Simulation summary

Within transition-state theory on optB88-vdW//r2SCAN+rVV10, TiBr4 adsorbed on a full inhibitor layer of aniline (bound by aniline → C6H6N* + ½ H2; 1.9 per nm²), less one molecule per cell, on clean Ru(0001) (1.57 nm² supercell, gas pressure 10 Pa) (remark: not checked against measurements; a better pose may have been missed; with estimated vibrations) is found to have a log10 of the equilibrium fractional coverage by the intact molecule at 400 °C, ignoring reactions of -4.7.

Within transition-state theory on HSE06-D3(BJ)//r2SCAN+rVV10, bis(hexafluoroacetylacetonato)copper adsorbed on amorphous SiO2 with 4.1 OH/nm² (2.90 nm² supercell, gas pressure 10 Pa) (remark: not checked against measurements; one patch of a glass that a learned potential made; the slab has a lower form) is found to have a log10 of the equilibrium fractional coverage by the intact molecule at 250 °C, ignoring reactions of -3.4.